Calculated properties

formula, symmetry, method, result
3R-Co7Gd2, -, r²SCAN, average Bader volume per Gd atom 16.5 Å³; average Bader volume per Co atom 14.0 Å³
AgLa2GeSe5, No. 36, r2SCAN+rVV10, average net Bader charge per Ag atom 0.34 e; average net Bader charge per La atom 1.85 e; average net Bader charge per Ge atom 0.83 e; average net Bader charge per Se atom -0.98 e